Calculated properties

cubic OSc4 (Pm-3m), neutral Sc vacancy defect (Vac_Sc) (12-fold site), 35-atom cell
functional: PBEsol
density of electronic states g(E) within roughly 0.4 eV on either side of the Fermi level: 1.310 states/eV per atom

SrS3 (Aea2)
functional: MS-B86bl
heat of formation: -1.0 eV per atom

Sn2MnTe4 (C2/m), (100) surface, 6.8 Å film
functional: PBEsol
mean nearest-neighbour distance: 2.804 Å
height difference between the highest and lowest nuclei in the film: 5.524 Å
shortest interatomic distance: 2.694 Å

tetragonal MnTa2W (P4/mmm), (110) facet, 4.4 Å film
functional: TASK
net spin moment: 0.7 Bohr magnetons per atom

rhombohedral H12PbSnSr2 (R-3)
functional: LDA
density of electronic states g(E) within roughly 0.4 eV on either side of the Fermi level: 0.095 states/eV per atom
Hill shear modulus: 20.85 GPa
E_VRH: 51.52 GPa
stiffness matrix element C11: 60.86 GPa
stiffness matrix element C12: -1.12 GPa
stiffness matrix element C13: 17.12 GPa

tetragonal Al3Ti2 (I4/mmm), (100) facet, 8.3 Å film
functional: r2SCAN
surface formation energy: 1.7 J m⁻²

tetragonal FeSi2 (P4/mmm)
functional: PBEsol+DMFT
largest local d moment surviving at long times in the paramagnet: 0.179 μ_B
largest equal-time local magnetic moment of any d shell: 1.573 μ_B

Ta2PdAl3 (P63/mmc), (10-10) surface, 13.4 Å film
functional: r2SCAN+SOC
calculated band gap Eg: 0.0 eV

tetragonal Al2GaInP4 (I-42m), (100) facet, 11.1 Å film
functional: r2SCAN
VBM depth below vacuum: 5.6 eV

orthorhombic Pd2Si2Zr (Cmc2_1), neutral Zr vacancy defect (Vac_Zr), 30-atom cell, from the pure elements
functional: PBEsol
E_form: 3.5 eV

orthorhombic Al2As3In2N (Amm2), neutral Al on the As site (Al_As) (site 1 of 2), 32-atom cell
functional: PBEsol
density of electronic states g(E) within roughly 0.4 eV on either side of the Fermi level: 0.187 states/eV per atom

hexagonal GaNiPtSc (P-6m2)
functional: r2SCAN
density of electronic states g(E) within roughly 0.2 eV on either side of the Fermi level: 0.629 states/eV per atom

monoclinic BInNiRh2 (P2/m)
functional: PBEsol
density of electronic states g(E) within roughly 0.4 eV on either side of the Fermi level: 0.392 states/eV per atom

tetragonal Hf3IrRu2 (P4/mmm), neutral Ru vacancy defect (Vac_Ru), 24-atom cell, from the pure elements
functional: HSE06
remark: doubtful: it includes the strain energy of another functional's geometry
E_form: 2.3 eV

GeSi6C (R3m), (11-20) surface, 3.7 Å film
functional: HSE06
VBM depth below vacuum: 5.4 eV

orthorhombic K2P3 (Fddd), Sr substituting for K (Sr_K) (8-fold site), 1 in 16
functional: WC
remark: doubtful
total spin magnetic moment of the cell: 0.051 μ_B
maximum local spin moment: 0.004 μ_B